{"compound": "reaction SiH2Cl2* → SiH2Cl* + Cl* on Si-terminated MnP-type RhSi(011) (axes b < a < c) precovered with 8.8 Cl per nm²", "system": "1.58 nm² cell", "method": "rev-vdW-DF2", "remark": "this method missed its lab check on clean surfaces' barriers; the layer rearranges into a higher form than its reference, and a lower one may exist; an adsorbed state may be short-lived", "Ea of the reverse step, with the products adsorbed apart as the reference [eV]": 1.75}
{"compound": "a 4-atom Mg cluster on bare AlN(10-10)", "system": "lowest form found, unreacted with the surface", "method": "HSE06+D3(BJ)//r2SCAN+rVV10", "remark": "the same calculation in r2SCAN+rVV10 missed its lab check; a much lower form may have been missed; the flat form isn't level", "energy per atom to break the cluster up completely into isolated adatoms on the surface [eV]": 0.19, "E_bind per atom, free-atom reference (positive = stable) [eV]": 1.74, "dissociation energy into adsorbed 2-atom and 2-atom clusters [eV]": 0.81}
{"compound": "vapor-phase ligand metathesis of RuOF4 with BCl3 giving RuOClF3 and BCl2F", "method": "ωB97M-V//ωB97X-D3(BJ)", "remark": "not checked against measurements", "ΔH_rxn at 298 K [kJ mol⁻¹]": -98.2, "free enthalpy of reaction ΔrG at 100 °C and 1 bar [kJ mol⁻¹]": -105.6, "free enthalpy of reaction ΔrG at 200 °C and 1 bar [kJ mol⁻¹]": -107.5, "free enthalpy of reaction ΔrG at 300 °C and 1 bar [kJ mol⁻¹]": -109.3, "free enthalpy of reaction ΔrG at 400 °C and 1 bar [kJ mol⁻¹]": -111.2}
{"compound": "the gas-phase ligand exchange Ni(CH2CHCH2)2 + SiCl(CH3)3 → Ni(CH2CHCH2)Cl + Si(CH2CHCH2)(CH3)3", "method": "CCSD(T)//ωB97X-D3(BJ)", "remark": "not checked against measurements; a large T1 diagnostic", "ΔH_rxn at 298 K [kJ mol⁻¹]": 84.4}
{"compound": "surface obtained by adding 9.1 S atoms per nm² to bare Cu(111)", "system": "recoil ejection of S from the surface, kick along the outward normal to the S atom, which has 3 S-Cu bonds to the surface and is outermost, 0.66 nm² cell at 0 K, one trajectory after a recoil of 6.884 eV", "method": "r2SCAN molecular dynamics", "S restoring force (t = 8.45 fs) [eV/Å]": 3.27, "S restoring force (t = 18.21 fs) [eV/Å]": 4.00, "S restoring force (t = 30.67 fs) [eV/Å]": 2.48, "S restoring force (t = 44.03 fs) [eV/Å]": 1.77, "S restoring force (t = 68.84 fs) [eV/Å]": 0.81, "S restoring force (t = 98.54 fs) [eV/Å]": 0.38}
{"compound": "amorphous SiO2 with an areal OH density of 4.1 groups/nm²", "system": "reaction O-H* + O-Cu(dmap)* → (O)2Cu* + Hdmap (later ligand exchange; following O-H* + Cu(dmap)2 → O-Cu(dmap)* + Hdmap; the grafted Cu is bonded to one O of the surface; dmap = 1-dimethylamino-2-propoxo), 1.45 nm² cell", "method": "RPBE//r2SCAN+rVV10", "remark": "not checked against measurements; may be largely strain; one patch of a glass that a learned potential made", "reaction energy ΔEr to the isolated products [eV]": 1.44, "reaction energy to the adsorbed products, before desorption [eV]": 0.24, "desorption energy of the gas-phase product [eV]": 1.20}
{"compound": "thermal ALD of NiSi on Ni/Si-terminated NiSi(010) (axes b < a < c) from Ni(iPr-amd)2, then Si2H6", "system": "doses: 10 Pa for 2 s then 100 Pa for 10 s, with 5 s purges, iPr-amd: N,N'-diisopropylacetamidinate", "method": "a mean-field microkinetic model on r2SCAN+rVV10//rev-vdW-DF2 (worse than guessing on published processes)", "remark": "this model missed its lab check; growth from the precursor alone may be false; the precursor already loosens a ligand as it lands; the model has no sink for the precursor's carbon, so any that stays limits growth; saturation is unsure, as dense layers rebuild the surface; no growth of NiSi, with solid Si3N4 favoured; that may be false, as this functional puts deposition too far uphill", "net Ni gain per ALD cycle at a substrate temperature of 100 °C [atoms/nm²]": 0.00, "net Si gain per ALD cycle at a substrate temperature of 100 °C [atoms/nm²]": 0.00, "net Ni gain per ALD cycle at a substrate temperature of 300 °C [atoms/nm²]": 0.00, "net Si gain per ALD cycle at a substrate temperature of 300 °C [atoms/nm²]": 0.00, "net Ni gain per ALD cycle at a substrate temperature of 400 °C [atoms/nm²]": 0.00, "net Si gain per ALD cycle at a substrate temperature of 400 °C [atoms/nm²]": 0.00}
{"compound": "substitutional N on the Si sublattice with added H, close to the interface of SiO2 on Si(001) (model 2)", "system": "0.8 Å into the amorphous SiO2 from interface 1", "method": "r²SCAN", "remark": "one site in one model; one charge is only metastable; includes a wider rearrangement of the stack; its depth differs with its charge; the same calculation in HSE06 missed its lab check", "thermodynamic charge-state transition energy (0/-1) from the top of the silicon valence band [eV]": 3.48, "thermodynamic charge-state transition energy (0/-2) from the top of the silicon valence band [eV]": 2.20}
{"compound": "Si–H bond-breaking reaction of the model silicon cluster SiH2(SiH3)-H with NH2O⁻ in water", "system": "3 further explicit waters, etchant at 1 mol/L, associative path", "method": "ωB97M-V/SMD//B3LYP-D4", "remark": "this method missed its lab check", "maximum Gibbs energy rise from the reactants or any minimum to a later transition state at 25 °C [kJ mol⁻¹]": 67.2, "log10 of the Eyring rate constant per bond (s⁻¹) at 25 °C and 1 M etchant": 1.0, "per-bond log_10(k_TST/L mol⁻¹ s⁻¹) at 25 °C in the dilute limit": 1.0}
{"compound": "bixbyite In2O3", "space_group": "Ia-3", "system": "Ga on In's site next to interstitial F, charge 0, spin 1/2, on the In site with 6 O at a mean 2.18 Å, about C1 symmetry, nucleus: In with 6 O at 2.12 to 2.32 Å, 2.32 Å from the atom with the most spin", "method": "DD-PBE0 on HSE06 geometries", "CQ(¹¹⁵In) [MHz]": -137, "net unpaired spin inside the atomic Voronoi polyhedron [electrons]": -0.004}
{"compound": "hafnium-doped wurtzite AlN (6.25% of the cation sites) with 2.08% compensating cation vacancies", "system": "(0001) film at +1% biaxial strain, one quasi-random Al44Hf3N48 cell, uniform polarization reversal through the layered hexagonal structure", "method": "LDA", "remark": "the same calculation in r2SCAN+rVV10 missed its lab check; real films switch at far lower fields", "intrinsic coercive field for forward switching, from the steepest slope of the energy path [MV/cm]": 23.5, "backward intrinsic coercive field (maximum-slope estimate from the switching path) [MV/cm]": 23.5}
{"compound": "monoclinic ZrO2", "system": "complex formed by Zr-site Ge and Zr-site Sc, charge -1, atom: Sc with 7 O at 2.03 to 2.67 Å, part of the defect", "method": "HSE06 ΔSCF on r2SCAN geometries", "remark": "such values missed their lab check, which had only other elements", "Sc 2p XPS chemical shift vs. Sc on the Zr site (q = -1) [eV]": 0.01}
{"compound": "the reaction Ni(CH2CHCH2)2* → Ni(CH2CHCH2)(CH2CCH2)* + H* on Ni-terminated δ-Ni2Si(100) (axes b < a < c) precovered with 8.6 SiCl per nm²", "system": "1.05 nm² cell", "method": "rev-vdW-DF2", "remark": "this method puts whole depositions too far uphill; the surface itself rearranges; the layer rearranges into a lower form than its reference; an adsorbed state may be short-lived; the layer has a lower arrangement that the search missed", "ΔrE for separately adsorbed species [eV]": 1.48}
{"compound": "4H-SiC", "space_group": "P6_3mc, No. 186", "system": "Si-site Au, 4H polytype, charge -2, spin 1/2, on the hexagonal site of Si, about Cs symmetry, nucleus: Au with 4 C at 2.14 to 2.17 Å, part of the defect and with the most spin", "method": "PBEsol on HSE06 geometries", "net unpaired spin inside the atomic Voronoi polyhedron [electrons]": 0.224}
{"compound": "otherwise H-covered Si(110)", "system": "band of the Ge-Si stretch of SiH bonded to two Cl and Ge (one mode per cell) at the reacting site after the step SiHCl3(g) → SiHCl2* + Cl* (at two bonded surface atoms (bare Ge and bare Ge)), 1.3 nm² cell", "method": "PBEsol", "remark": "not checked against measurements; the product may have lower forms", "infrared band strength per cell for out-of-plane polarisation [km/mol]": 0.0}
{"compound": "aqueous Si(GeH3)3-OH + F⁻ reaction (Si–O cleavage, SiGe cluster model)", "system": "3 further explicit waters, etchant at 1 mol/L, associative path", "method": "PBE0-D3(BJ)/SMD//B3LYP-D4", "remark": "this method missed its lab check", "Gibbs free energy of the reactant complex relative to the separated reactants at 25 °C [kJ mol⁻¹]": 15.3, "Gibbs free energy of the first transition state (Si-F bond formation) relative to the separated reactants at 25 °C [kJ mol⁻¹]": 54.1, "G_rel of the intermediate (adduct, 25 °C, separated reactants as reference) [kJ mol⁻¹]": 36.6, "ΔG(separated reactants → TS2) for Si–O bond cleavage with 2 transfers of H at 25 °C [kJ mol⁻¹]": 88.2, "free energy of the product complex with respect to the isolated reactants at 25 °C [kJ mol⁻¹]": 83.7}